Calculated properties

- reaction Ir(EtCp)(CO)2* → Ir(EtCp)(CO)* + CO* on Ir(111): RPBE//rev-vdW-DF2 (remark: this method puts whole depositions too far uphill) reaction energy relative to isolated adsorbed species, without coadsorbate interactions -1.18 eV
- otherwise H-covered Si(001)-2×1 with rebonded SB steps, reaction Ge2H6(g) → GeH3* + GeH3* (dissociative adsorption) at the two atoms of the upper terrace's last dimer (bare Si and bare Si), 4.73 nm² cell: HSE06-D3(BJ)//r²SCAN+rVV10 with a ωB97M-V cluster correction (remark: not checked against measurements; other bonds change too; the product isn't quite the equation's) energy change on going from the separated reactants to the product -1.40 eV
- clean W(110) surface, reaction Zr(NMe2)4 → Zr(NMe2)3* + NMe2* (Zr(NMe2)4 = tetrakis(dimethylamido)zirconium) at a full inhibitor layer of bis(dimethylamino)dimethylsilane (bound by SiMe2(NMe2)2 → SiC4H12N* + C2H6N*; 1.3 per nm²), slab cell with a surface area of 1.48 nm²: rev-vdW-DF2//r²SCAN+rVV10 (remark: not checked against measurements; a product has no bond to the surface, and might desorb; includes a rearrangement of the surface; the inhibitors move aside, over an unknown barrier) reaction energy to the adsorbed products, relative to the separated reactants -0.59 eV
- bond scission of adsorbed AlH2Cl that gives AlH2* and Cl* on molybdenum (110): RPBE//rev-vdW-DF2 (remark: this method puts whole depositions too far uphill) reaction energy relative to isolated adsorbed species, without coadsorbate interactions 0.08 eV
- elementary step MoO2Cl2* + SiI3* → MoO2Cl* + SiClI3* on Si-terminated tetragonal MoSi2(112): optB88-vdW//rev-vdW-DF2 (remark: this method puts whole depositions too far uphill; the surface itself rearranges; an adsorbate has partly split) reaction energy relative to isolated adsorbed species, without coadsorbate interactions -0.61 eV
- hydroxylated monoclinic ZrO2 (-111) surface with a bridging OH density of 4.5 nm⁻², reaction [C6H5N]H* + HfCl4 → [C6H5N]HfCl3* + HCl at a full inhibitor layer of aniline (bound by aniline + OH* → C6H6N* + H2O; 2.3 per nm²), less one molecule per cell,, slab cell with a surface area of 1.33 nm²: HSE06-D3(BJ)//r²SCAN+rVV10 (remark: not checked against measurements) E(separated products) − E(separated reactants) -1.73 eV
- clean Ru(0001) surface, reaction BuNH2 → C4H10N* + H* (by N-H scission; BuNH2 = butylamine), slab cell with a surface area of 1.01 nm²: optB88-vdW//r²SCAN+rVV10 (remark: not checked against measurements) reaction energy to the adsorbed products, relative to the separated reactants -1.71 eV
- the reaction SiHF3* → SiHF2* + F* on Si-terminated IrSi(011) (axes b < a < c): RPBE//rev-vdW-DF2 (remark: not checked against measurements) reaction energy relative to isolated adsorbed species, without coadsorbate interactions -1.20 eV
- the reaction CH2CHCH* → CHCHCH* + H* on Hf/N-terminated HfN(100): rev-vdW-DF2 (remark: not checked against measurements; the program warned about an electronic state) reaction energy relative to isolated adsorbed species, without coadsorbate interactions 0.25 eV
- vitreous HfSiO4, reaction Si-O + H2 → Si-H + H-O of one molecule with one Si-O bond, for cleavage of an individual 1.59 Å Si–O bond chosen for a low-lying transition state, target Si bearing 4 O, departing O shared by 1 Si and 1 Hf, bridging angle 103°: r²SCAN on r²SCAN+rVV10 geometries (remark: the same calculation in r2SCAN+rVV10 missed its lab check on reaction energies; a learned potential made the glass; other bonds change too; the search is unsure in glasses with a metal; the attacked bond doesn't fully break) ΔrE relative to the infinitely separated molecule and glass, negative if exoergic 0.64 eV
- amorphous SiO2 with 4.1 OH/nm², reaction O-H* + Hf(NEtMe)4 → O-Hf(NEtMe)3* + HNEtMe (Hf(NEtMe)4 = tetrakis(ethylmethylamido)hafnium) at a full inhibitor layer of bis(dimethylamino)dimethylsilane (bound by SiMe2(NMe2)2 + H* → SiC4H12N* + C2H7N; 2.1 per nm²), slab cell with a surface area of 1.45 nm²: rev-vdW-DF2//r²SCAN+rVV10 (remark: not checked against measurements; one patch of a glass that a learned potential made; the slab has a lower form) reaction energy to the adsorbed products, relative to the separated reactants -0.52 eV, E(separated products) − E(separated reactants) -0.56 eV
- a-Si3N4 surface bearing 4.3 NH2 groups and 4.3 NH groups per nm², reaction N-H* + Ru(C6H6)(chd) → N-Ru(C6H6)(chd·H)* (Ru(C6H6)(chd) = (benzene)(1,3-cyclohexadiene)ruthenium), slab cell with a surface area of 1.16 nm²: optB88-vdW//r²SCAN+rVV10 (remark: not checked against measurements; its edge-sharing tetrahedra may be unusually reactive; one patch of a glass that a learned potential made; other bonds change too; the slab has a lower form) reaction energy to the adsorbed products, relative to the separated reactants -0.26 eV
- reaction Sc(cyclo[C(CH2)CHCHCHCH])(MeCp)* → Sc(MeCp)* + cyclo[C(CH2)CHCHCHCH]* on Al/Sc-terminated Al3Sc(111): RPBE//rev-vdW-DF2 (remark: this method puts whole depositions too far uphill) reaction energy relative to isolated adsorbed species, without coadsorbate interactions -0.14 eV
- amorphous Al2O3 with 7.2 OH per nm², reaction C4H12NSi* + H2O → C4H13NOSi + H* at a full inhibitor layer of bis(dimethylamino)dimethylsilane (bound by SiMe2(NMe2)2 + H* → SiC4H12N* + C2H7N; 1.8 per nm²), 1.11 nm² cell: r²SCAN+rVV10 (remark: this method missed its lab check on layers' densities and losses; one patch of a glass that a learned potential made; the slab has a lower form) reaction energy to the adsorbed products, relative to the separated reactants 0.36 eV, E(separated products) − E(separated reactants) 1.16 eV, reaction energy including product desorption, relative to the separated reactants, with the surface annealed 1.00 eV, desorption energy E_des of the gas-phase product 0.80 eV
- Pt(PF3)2* decomposition to Pt(PF3)* + PF3* on an Si-terminated PtSi(011) slab with axes labelled so that b < a < c: rev-vdW-DF2 (remark: this method puts whole depositions too far uphill) reaction energy relative to isolated adsorbed species, without coadsorbate interactions 0.64 eV
- OH-terminated 4H-SiC(0001) (one OH per surface Si atom), reaction O-H* + Ru(EtCp)2 → O-Ru(EtCp)* + EtCpH (Ru(EtCp)2 = bis(ethylcyclopentadienyl)ruthenium), slab cell with a surface area of 0.98 nm²: rev-vdW-DF2//r²SCAN+rVV10 (remark: not checked against measurements; on the hexagonally stacked one of this polytype's two terraces) E(separated products) − E(separated reactants) 1.56 eV